Simulation summary

Calculations on one impact of a neutral 50 eV Ar atom on bare (110) face of Mo (projectile launched 75° from the normal, aimed to miss one top-layer molybdenum atom by 1.83 Å and another by 1.43 Å, 0 K substrate, taken when the projectile feels the strongest force) with r²SCAN (remark: not checked against measurements; one trajectory, not a mean) yield a potential energy (relative to the slab at rest and the projectile far away) of 3.68 eV.
With transition-state theory on r²SCAN+rVV10, we obtain for an adsorbed W monomer at a type-B step (triangular microfacet) on Os(0001) (remark: this method missed its lab check on barriers) a rate per path of hopping on the terrace (25 °C) of 0.33 s⁻¹, a rate per path of hopping on the terrace (100 °C) of 130 s⁻¹, a rate per path of hopping on the terrace (250 °C) of 120000 s⁻¹ and a rate per path of hopping on the terrace (400 °C) of 5e+06 s⁻¹.
Calculations on GaAlAs2:Te (P-4m2, 6.25% of As sites, [Te] = 1.4×10²¹ cm⁻³) (ordered alloy phase, periodic dopants in the neutral charge state, undoped r2SCAN lattice vectors, spin-orbit effects omitted) with HSE06 on r²SCAN geometries (remark: not checked against measurements) yield a Fermi level above the conduction band edge (undoped host with as many electrons in rigid bands) of 0.515 eV and a density of states at the Fermi level (undoped host with as many electrons in rigid bands) of 7e+21 per eV per cm³.
With LAK on r²SCAN geometries, we obtain for a Zn atom (bonded to 2 O and 2 H; to 3 O without the defect; 1.55 Å from the defect) at an O vacancy holding two H (charge 0; as two H on metals; the missing O was bonded to 4 Zn; nearest metals Zn at 1.6 Å, Zn at 1.8 Å, Zn at 2.3 Å, Zn at 2.6 Å and Zn at 3.4 Å) in amorphous Ga-Zn-O with Ga:Zn = 1:2 (remark: such values missed their lab check; a learned potential made the glass; the sign means little, as η is near 1) a quadrupole coupling C_Q of ⁶⁷Zn of 15.4 MHz.
Calculations on atomic H on the stepped Rh(211) surface (1.4 H atoms/nm², most stable site) with rev-vdW-DF2 yield a largest displacement of a host atom of 0.02 Å and a strain energy of the host lattice of 0.01 eV.
Calculations on an In atom (bonded to 6 O; 2.78 Å from the defect) at an O vacancy holding one H (charge -1; as H on metal; the missing O was bonded to 1 In and 3 Zn; nearest metals In at 1.5 Å, Zn at 1.8 Å, Zn at 1.9 Å, Zn at 2.2 Å and In at 3.3 Å) in amorphous In-Zn oxide (In:Zn = 1:3) with r²SCAN (remark: such values missed their lab check, which had only other elements; a learned potential made the glass; it may ionize in a larger cell; metals trap two of the electrons, and in HSE06 such forms are almost never as stable as charge +1) yield a quadrupole coupling C_Q of ¹¹⁵In of 69 MHz and a field-gradient asymmetry η of 0.46.
With GGA-PBEsol, we obtain for wurtzite GaN with Li on 16.7% of the cation sites and Ta on 16.7% of the cation sites (stress-free, one quasi-random Ga32Li8Ta8N48 cell) (remark: not checked against measurements; the gap is narrow, which makes responses unsure) a static permittivity perpendicular to c (at fixed strain) of 13.24 and a static permittivity along c (at fixed strain) of 17.98.
Calculations on a Rh interstitial defect (Rh_i) in wurtzite GaN (charge +1, spin 1, about C3v symmetry, nucleus: N with 4 Ga at 1.94 to 2.05 Å and 1 Rh at 2.42 Å, 2.42 Å from the atom with the most spin, mean of 3 alike) with r²SCAN on HSE06 geometries (remark: in a test radical the isotropic part was over 25% off the all-electron value) yield an isotropic ¹⁴N hyperfine coupling a of 20.5 MHz and an axial ¹⁴N hyperfine coupling b (A∥ = a + 2b) of 2.43 MHz.
Calculations on S-substituted anatase TiO2 (1 S on O sites per 16 formula units) (fully relaxed, space group P1) with r²SCAN+rVV10 (remark: not checked against measurements) yield a mean bond length of Ti of 1.950 Å and an effective coordination number of Ti of 5.8.
With HSE06 on r²SCAN geometries, we obtain for an In atom (bonded to 5 O; to 6 O without the defect; 3.92 Å from the defect) at interstitial H (charge -1; as H on metal; nearest metals Ga at 1.6 Å, In at 2.1 Å, In at 2.6 Å, In at 3.2 Å and In at 3.5 Å) in amorphous In-Ga-O with In:Ga = 2:1 (remark: such values missed their lab check, which had only other elements; a learned potential made the glass; usually not the lowest form at this charge) a quadrupole coupling C_Q of ¹¹⁵In of 315 MHz.
With ωB97M-V/SMD//B3LYP-D4, we obtain for the aqueous cleavage of the Ge-Ge bond of GeH3-GeH3 (a cluster model of germanium) by HF with H3O⁺ (with 3 extra waters treated explicitly, 1 mol L⁻¹ preassembled etchant, direct pathway involving no adduct) (remark: this method missed its lab check; a lower path may exist; ωB97M-V's barriers for Ge and SiGe are far above those from measured etch rates) a gas-phase electronic part of the Gibbs energy barrier at 25 °C of 223.0 kJ/mol, a continuum solvation part of the Gibbs energy barrier at 25 °C of -97.1 kJ/mol, a zero-point part of the Gibbs energy barrier at 25 °C of 3.3 kJ/mol, a thermal enthalpy part of the Gibbs energy barrier at 25 °C of 1.2 kJ/mol and an entropic (-TΔS) part of the Gibbs energy barrier at 25 °C of 47.0 kJ/mol.
Calculations on a single Si adatom on the Ag(110) surface with RPBE (remark: the same calculation in r2SCAN+rVV10 missed its lab check on barriers) yield a hopping diffusion barrier in the easiest direction of 0.261 eV, a hopping diffusion barrier in the second easiest direction of 1.089 eV and a barrier for exchange with a surface atom of 0.216 eV.